Calculated properties

compound  symmetry  case  theory  theoretical smallest direct gap [eV]
ordered Mg0.5Cd0.25Zn0.25Te  P-4m2  biaxially strained by +3% in the (110) plane, cell otherwise fixed  N12-SX  2.150
Fr2Na6Te3Se  Fmm2  -  r²SCAN  1.969